First-principles data

Calculations on a (101) slab of D022-Ga3Ti with r²SCAN yield a work function of 4.52 eV.
With r²SCAN, we obtain for the (201) surface of SmNi2Sb2 (P4/nmm) (no spin) a work function of 3.95 eV.